compound; case; theory; q_Bader(Cr) [e]; Hirshfeld atomic spin moment, Cr [μB]; M_tot [μB]; nearest-neighbor Cr–Se distance [Å]
one Cr atom on suspended single-layer 1H-WSe₂ containing one W vacancy; where it lands from below; r2SCAN+rVV10; 1.07; 1.57; 0; 2.46